Simulation summary

B-for-Si substitution in the near-interface region of SiO₂ on polar-oriented 4H-SiC, 1.5 Å into the amorphous SiO2 from interface 2, the C face, (000-1), of 4H-SiC against SiO2, at a site bonded to 1 C + 3 O / HISS (remark: one site in one model; the same calculation in HSE06 missed its lab check) / effective correlation energy U_eff at charge state 0 1.10 eV